[HSEsol] ThSe in Pm-3m, (110) surface, 15.3 Å film: theoretical band gap = 0.00 eV [measured: bulk ThSe (Fm-3m): band gap = 0 eV (a metal, no gap)]
[PBEsol] Rb2NbO3F, (100) film, about 10 Å thick: theoretical band gap = 0.55 eV